{"compound": "LiScSTe", "space_group": "#166", "method": "PBEsol", "bulk modulus [GPa]": 53}